Calculated properties

With PBE, we obtain for KScZr2O6 (Amm2) an average electron effective mass of 1.65 m₀.

Calculations on CaTi2GeO6 (Fm-3m) with LDA yield an average electron effective mass of 0.53 m₀.

Calculations on tetragonal Rb2NaBiCl6 (P4/mmm, No. 123) with PBE yield an average electron effective mass of 0.25 m₀.

With r2SCAN, we obtain for GeSi5N8 (I-4) (+3% biaxial strain in the (100) plane) an average electron effective mass of 0.65 m₀.